First-principles data

* Ti$_2$HfVN$_4$ (R3m): mBEEF average DOS within approximately ±0.2 eV of the Fermi level 0.491 states/eV per atom